{"compound": "Rh5Ba6O16", "space_group": "Cmce", "method": "r2SCAN", "avg. Bader vol. (Ba) [Å3]": 23.0, "avg. Bader vol. (Rh) [Å3]": 10.5, "avg. Bader vol. (O) [Å3]": 12.9}
{"compound": "Au2Li2RbSb2", "space_group": "R-3m", "method": "r²SCAN+rVV10", "avg. Bader vol. (Rb) [Å3]": 29.9, "avg. Bader vol. (Li) [Å3]": 3.7, "avg. Bader vol. (Au) [Å3]": 30.6, "avg. Bader vol. (Sb) [Å3]": 36.9}
{"compound": "AcH2At", "space_group": "P-3m1", "method": "r²SCAN+rVV10", "avg. Bader vol. (Ac) [Å3]": 24.4, "avg. Bader vol. (H) [Å3]": 10.6, "avg. Bader vol. (At) [Å3]": 49.2}
{"compound": "BiCsGeS4", "space_group": "P21/c", "method": "r²SCAN+rVV10", "avg. Bader vol. (Cs) [Å3]": 38.5, "avg. Bader vol. (Bi) [Å3]": 22.1, "avg. Bader vol. (Ge) [Å3]": 12.2, "avg. Bader vol. (S) [Å3]": 31.3}
{"compound": "Ga3Mn4Hf2C3", "space_group": "C2/c", "method": "r2SCAN", "avg. Bader vol. (Hf) [Å3]": 13.2, "avg. Bader vol. (Mn) [Å3]": 10.2, "avg. Bader vol. (Ga) [Å3]": 17.0, "avg. Bader vol. (C) [Å3]": 10.7}
{"compound": "Mn4O7F", "space_group": "Cc", "method": "r²SCAN+U", "avg. Bader vol. (Mn) [Å3]": 6.9, "avg. Bader vol. (O) [Å3]": 10.9, "avg. Bader vol. (F) [Å3]": 10.3}
{"compound": "LaPt2Al2", "space_group": "P4/nmm", "method": "r2SCAN", "avg. Bader vol. (La) [Å3]": 21.1, "avg. Bader vol. (Pt) [Å3]": 30.8, "avg. Bader vol. (Al) [Å3]": 7.4}
{"compound": "PdY4Ge3", "space_group": "Pmm2", "method": "r2SCAN", "avg. Bader vol. (Y) [Å3]": 16.8, "avg. Bader vol. (Pd) [Å3]": 29.8, "avg. Bader vol. (Ge) [Å3]": 28.9}